Simulation summary

compound; space group; method; result
Y2NiMnO6; P21/c; r²SCAN; calculated lowest direct bandgap 2.15 eV
monoclinic gadolinium oxide; -; r²SCAN+rVV10; net magnetization 0.00 μB/atom
ordered Rb₀.₅Na₀.₅NiF₃; Amm2; r²SCAN+rVV10; "ρ 4.50 g/cm³; atomisation energy per atom 4.31 eV atom⁻¹"
RbGd2F7; Aem2; GGA-PBE; volume per atom 15.1 Å³/atom
BaMgMnBi2; P4/nmm; r²SCAN; net magnetization 0.00 μB/atom
Ga₂Mn₆ScGe₄; P6/mmm; GGA-PBE; volume per atom 14.2 Å³/atom
Au₅Tl₄Te₄; P1̄; GGA-PBEsol; formation energy -0.13 eV atom⁻¹
GeBrCl; Cmc2₁; rev-vdW-DF2; volume per atom 28.5 Å³/atom